First-principles data

Crystal & Space group & Case & Functional & Remark & Result \\
\hline
corundum (alumina) & - & V_Al-Ge_Al, charge -2, atom: O with 3 Al at 1.76 to 1.84 Å, 2.1 Å from the defect & PBEsol ΔSCF on r²SCAN geometries & such values missed their lab check & O 1s BE shift vs. pristine crystal -1.63 eV \\
GaN (gallium nitride) & F-43m & Mg_Ga at the ISF on the (111) plane, charge state -1 & PBEsol on r²SCAN geometries & not checked against measurements & dopant segregation energy at the site closest to the fault plane, taken from the side of the polar fault with the lower dopant energy, negative values meaning segregation is favored 0.047 eV; minimum segregation energy over sites near the planar fault, for the side of the polar fault on which the defect has the lower energy, negative if bound to the fault -0.005 eV \\
180-degree domain wall lying in (010) in ferroelectric Pca21 ZrO2 & - & no reversal of the tetragonal pattern, polar layers displaced by half a cell, a strained 0% and b strained -3% in the plane normal to the polar axis & r2SCAN meta-GGA & not checked against measurements & EDW 342.8 mJ/m²; wall-migration barrier for the entire wall advancing one step, each O staying in its own cation tetrahedron 70.7 mJ/m²; change in polarization across the wall, with oxygen staying in its cation tetrahedron 116.6 μC cm⁻² \\
P42/nmc-phase ZrO2 with 1.56% O-site vacancies left uncompensated & - & supercell of Zr32O63, σij = 0 for all components & r²SCAN+rVV10 & - & effective coordination number of Zr 6.6; average bond length of Zr 2.156 Å; effective coordination number of O 3.3; average bond length of O 2.155 Å \\